DFT results

PET-MAD-S 1.6 (machine-learned potential) run on tetragonal Ba-Mg-Pt-Zn compound BaMgPt2Zn (space group I-4m2) finished: shear modulus (Hill average) = 28.60 GPa, Young's modulus (Hill average) = 75.98 GPa, elastic constant C11 = 109.6 GPa, elastic constant C12 = 43.42 GPa, elastic constant C13 = 62.98 GPa, elastic constant C33 = 108.4 GPa
PET-OMat-S (machine-learned potential) run on orthorhombic Y4HfZrP6 (yttrium hafnium zirconium phosphide) (space group Cmmm) finished: shear modulus (Hill average) = 63.94 GPa, Young's modulus (Hill average) = 157.8 GPa, highest zone-centre vibration of the computed cell = 326.8 cm⁻¹, energy of mixing from Y2ZrP3 and Y2HfP3 in the I4/mmm structure = -0.100 meV/atom, Poisson's ratio (Hill average) = 0.234, longitudinal speed of sound in a polycrystal = 5.870 km/s
PET-OMat-S (machine-learned potential) run on orthorhombic NiZn3Sr2Si4N2 (space group C222) finished: shear modulus (Hill average) = 40.20 GPa, Young's modulus (Hill average) = 104.5 GPa, highest zone-centre vibration of the computed cell = 991.9 cm⁻¹, energy of mixing from SrNi2Si2N and SrZn2Si2N in the I4/mmm structure = -8.774 meV/atom, Poisson's ratio (Hill average) = 0.300, longitudinal speed of sound in a polycrystal = 5.456 km/s
MACE-MPA-0 (machine-learned potential) run on La2NiGa (space group P4/mmm) finished: shear modulus (Hill average) = 15.06 GPa, Young's modulus (Hill average) = 41.14 GPa, elastic constant C11 = 75.04 GPa, elastic constant C12 = 32.35 GPa, elastic constant C13 = 44.99 GPa, elastic constant C33 = 65.66 GPa
PBEsol run on Ba3Tl2O5Se (space group P4/mmm) finished: shear modulus (Hill average) = 21.35 GPa, Young's modulus (Hill average) = 57.59 GPa, elastic constant C11 = 118.5 GPa, elastic constant C12 = 82.89 GPa, elastic constant C13 = 39.43 GPa, elastic constant C33 = 65.33 GPa
PET-OMAD-S (machine-learned potential) run on SrLuAgSe3 (space group Cmcm) finished: shear modulus (Hill average) = 17.23 GPa, Young's modulus (Hill average) = 46.04 GPa, Poisson's ratio (Hill average) = 0.336, longitudinal speed of sound in a polycrystal = 3.165 km/s, transverse speed of sound in a polycrystal = 1.573 km/s, elastic Debye temperature = 181.9 K
PET-OMat-S (machine-learned potential) run on V4InGeN2 (space group P-6m2) finished: shear modulus (Hill average) = 93.43 GPa, Young's modulus (Hill average) = 234.6 GPa, elastic constant C11 = 268.7 GPa, elastic constant C12 = 101.4 GPa, elastic constant C13 = 103.2 GPa, elastic constant C33 = 287.7 GPa
PBEsol run on trigonal Cd3HgSTe3 (space group P3m1) finished: shear modulus (Hill average) = 13.62 GPa, Young's modulus (Hill average) = 37.04 GPa, elastic constant C11 = 62.54 GPa, elastic constant C12 = 36.83 GPa, elastic constant C13 = 31.24 GPa, elastic constant C33 = 73.65 GPa
PBEsol run on tetragonal Ta-Rh-Zn compound TaRh3Zn2 (space group P4/mmm) finished: shear modulus (Hill average) = 70.02 GPa, Young's modulus (Hill average) = 188.8 GPa, elastic constant C11 = 254.8 GPa, elastic constant C12 = 198.3 GPa, elastic constant C13 = 164.9 GPa, elastic constant C33 = 300.6 GPa
BEEF-vdW run on cubic Li-Y-Pd-Pb compound LiYPdPb (space group F-43m) finished: shear modulus (Hill average) = 30.22 GPa, Young's modulus (Hill average) = 78.97 GPa, elastic constant C11 = 94.76 GPa, elastic constant C12 = 54.75 GPa, elastic constant C44 = 39.85 GPa, Poisson's ratio (Hill average) = 0.307
MACE-MPA-0 (machine-learned potential) run on Ag2HgSiTeSe3 (space group Pmn21) finished: shear modulus (Hill average) = 11.71 GPa, Young's modulus (Hill average) = 31.89 GPa, highest zone-centre vibration of the computed cell = 369.1 cm⁻¹, energy of mixing from Ag2HgSiTe4 and Ag2HgSiSe4 in the Pmn21 structure = 11.96 meV/atom, Poisson's ratio (Hill average) = 0.361, longitudinal speed of sound in a polycrystal = 3.014 km/s
PBEsol run on tetragonal Ta-Ti-Ru-Co compound TaTiRu3Co3 (space group P4mm) finished: shear modulus (Hill average) = 120.7 GPa, Young's modulus (Hill average) = 315.2 GPa, elastic constant C11 = 369.9 GPa, elastic constant C12 = 222.5 GPa, elastic constant C13 = 219.9 GPa, elastic constant C33 = 376.3 GPa
SevenNet-l3i5 (machine-learned potential) run on rhombohedral In3Ga3AlP7 (indium gallium aluminum phosphide) (space group R3m) finished: shear modulus (Hill average) = 35.13 GPa, Young's modulus (Hill average) = 88.31 GPa, elastic constant C11 = 108.5 GPa, elastic constant C12 = 34.44 GPa, elastic constant C13 = 32.82 GPa, elastic constant C33 = 129.4 GPa
PET-MAD-S 1.6 (machine-learned potential) run on Ti3MoIn2 (space group P4/mmm) finished: shear modulus (Hill average) = 46.40 GPa, Young's modulus (Hill average) = 121.2 GPa, elastic constant C11 = 171.1 GPa, elastic constant C12 = 77.75 GPa, elastic constant C13 = 78.59 GPa, elastic constant C33 = 134.0 GPa
PET-OMAD-S (machine-learned potential) run on tetragonal Pd-Au-Sn compound Pd2Au2Sn (space group I4/mmm) finished: shear modulus (Hill average) = 17.23 GPa, Young's modulus (Hill average) = 49.82 GPa, elastic constant C11 = 155.2 GPa, elastic constant C12 = 154.1 GPa, elastic constant C13 = 146.5 GPa, elastic constant C33 = 190.3 GPa
PET-OMAD-S (machine-learned potential) run on Mg6ZnAl (space group Pm-3) finished: shear modulus (Hill average) = 26.57 GPa, Young's modulus (Hill average) = 65.74 GPa, elastic constant C11 = 91.87 GPa, elastic constant C12 = 16.63 GPa, elastic constant C44 = 20.99 GPa, Poisson's ratio (Hill average) = 0.237